DFT results

AuSn5 in Cmmm by r²SCAN → average atomic basin volume of gold from Bader analysis 25.2 Å³, average atomic basin volume of tin from Bader analysis 25.8 Å³
Li$_{2}$TlSbBr$_{6}$ in R$\bar{3}$ by r2SCAN+rVV10 → average atomic basin volume of lithium from Bader analysis 3.9 Å³, average atomic basin volume of thallium from Bader analysis 33.5 Å³, average atomic basin volume of antimony from Bader analysis 20.1 Å³, average atomic basin volume of bromine from Bader analysis 38.3 Å³
calcium manganese iron silicide (CaMnFeSi$_{2}$) in I$\bar{4}$m2 by r²SCAN → average atomic basin volume of calcium from Bader analysis 12.7 Å³, average atomic basin volume of manganese from Bader analysis 13.6 Å³, average atomic basin volume of iron from Bader analysis 14.5 Å³, average atomic basin volume of silicon from Bader analysis 20.5 Å³
CaYPd4Ge2 in P-6m2 by r²SCAN → average atomic basin volume of calcium from Bader analysis 13.3 Å³, average atomic basin volume of yttrium from Bader analysis 14.8 Å³, average atomic basin volume of palladium from Bader analysis 21.0 Å³, average atomic basin volume of germanium from Bader analysis 19.2 Å³
intermetallic TiTaNb$_{2}$ in P4/mmm by r²SCAN → average atomic basin volume of titanium from Bader analysis 12.1 Å³, average atomic basin volume of tantalum from Bader analysis 20.1 Å³, average atomic basin volume of niobium from Bader analysis 19.5 Å³
intermetallic CaRhIr$_{2}$Ga$_{4}$ in R$\bar{3}$m by r²SCAN → average atomic basin volume of calcium from Bader analysis 14.1 Å³, average atomic basin volume of rhodium from Bader analysis 15.5 Å³, average atomic basin volume of iridium from Bader analysis 23.7 Å³, average atomic basin volume of gallium from Bader analysis 14.3 Å³
intermetallic Sc$_{2}$Zr in C2/m by r²SCAN → average atomic basin volume of scandium from Bader analysis 17.9 Å³, average atomic basin volume of zirconium from Bader analysis 37.1 Å³
intermetallic Cu$_{3}$Au$_{8}$Al$_{2}$ in Cmmm by r²SCAN → average atomic basin volume of copper from Bader analysis 11.0 Å³, average atomic basin volume of gold from Bader analysis 22.2 Å³, average atomic basin volume of aluminum from Bader analysis 5.6 Å³
V6WCo in Pm-3 by r²SCAN → average atomic basin volume of vanadium from Bader analysis 11.3 Å³, average atomic basin volume of tungsten from Bader analysis 21.6 Å³, average atomic basin volume of cobalt from Bader analysis 16.7 Å³
Y3Rh9Sn3As2 in P-62m by r²SCAN → average atomic basin volume of yttrium from Bader analysis 14.1 Å³, average atomic basin volume of rhodium from Bader analysis 18.7 Å³, average atomic basin volume of tin from Bader analysis 17.5 Å³, average atomic basin volume of arsenic from Bader analysis 15.2 Å³
CaMg$_{3}$SiN$_{4}$ in I4$_{1}$/a by r²SCAN → average atomic basin volume of calcium from Bader analysis 12.9 Å³, average atomic basin volume of magnesium from Bader analysis 5.1 Å³, average atomic basin volume of silicon from Bader analysis 3.4 Å³, average atomic basin volume of nitrogen from Bader analysis 19.2 Å³
Ba6Sr3Zn in P21/m by r²SCAN → average atomic basin volume of barium from Bader analysis 55.5 Å³, average atomic basin volume of strontium from Bader analysis 62.0 Å³, average atomic basin volume of zinc from Bader analysis 53.7 Å³
cesium gold antimonide (Cs$_{4}$AuSb) in C2/c by r²SCAN → average atomic basin volume of cesium from Bader analysis 44.7 Å³, average atomic basin volume of gold from Bader analysis 41.7 Å³, average atomic basin volume of antimony from Bader analysis 77.5 Å³
intermetallic TmSc$_{2}$Cu in Pnma by r²SCAN → average atomic basin volume of thulium from Bader analysis 21.7 Å³, average atomic basin volume of scandium from Bader analysis 16.4 Å³, average atomic basin volume of copper from Bader analysis 32.0 Å³
cesium copper chloride (Cs$_{3}$CuCl$_{5}$) in I422 by r2SCAN+U+rVV10 → average atomic basin volume of cesium from Bader analysis 37.7 Å³, average atomic basin volume of copper from Bader analysis 13.1 Å³, average atomic basin volume of chlorine from Bader analysis 34.7 Å³
intermetallic Zr$_{3}$Fe$_{4}$Sn$_{4}$ in Pnma by r²SCAN → average atomic basin volume of zirconium from Bader analysis 15.7 Å³, average atomic basin volume of iron from Bader analysis 14.7 Å³, average atomic basin volume of tin from Bader analysis 23.3 Å³